Calculated properties

1. orthorhombic BiAlS [Cmc2$_{1}$, no. 36], -3% biaxial strain in the (001) plane, other dimensions held: MACE-MPA-0 (machine-learned potential) energy relative to the unstrained cell 15.63 meV/atom, mean in-plane stress, positive in tension -3.295 GPa
2. Zr5Ni4Al [P4/m], +0.8% uniaxial strain along [110]: EAM (force field) energy relative to the unstrained cell 0.132 meV/atom, uniaxial stress, positive in tension 0.353 GPa
3. Ag3AlGa2S6 [P31c], +1.6% uniaxial strain along [11-20]: PBEsol energy relative to the unstrained cell 1.062 meV/atom, uniaxial stress, positive in tension 1.178 GPa
4. hexagonal GeC (germanium carbide) [P6$_{3}$/mmc, no. 194], -2.4% uniaxial strain along [0001]: GFN1-xTB (tight binding) (remark: doubtful: it relaxed to a cell whose proportions differ from the given one's by over 8%) energy relative to the unstrained cell 0.387 meV/atom, uniaxial stress, positive in tension -0.282 GPa
5. triclinic C$_{14}$H$_{14}$N$_{4}$O$_{6}$ [P-1, no. 2], -1.2% uniaxial strain along [010]: rVV10 energy relative to the unstrained cell 0.060 meV/atom, uniaxial stress, positive in tension -0.174 GPa
6. tetragonal Ni$_{8}$IrCoNb$_{2}$ [P-4m2, no. 115], +1.6% uniaxial strain along [100]: PET-OMat-S (machine-learned potential) energy relative to the unstrained cell 2.698 meV/atom, uniaxial stress, positive in tension 4.355 GPa
7. orthorhombic Sc$_{2}$GaN$_{3}$ [Cmcm, no. 63], -1.5% biaxial strain in the (100) plane: PET-OMAD-S+D3(BJ) (machine-learned potential) energy relative to the unstrained cell 4.464 meV/atom, mean in-plane stress, positive in tension -3.940 GPa
8. tetragonal Al$_{2}$NiCoIr$_{2}$Hf$_{2}$ [P-4m2, no. 115], +2% uniaxial strain along [100]: SevenNet-l3i5 (machine-learned potential) energy relative to the unstrained cell -1.663 meV/atom, uniaxial stress, positive in tension -0.068 GPa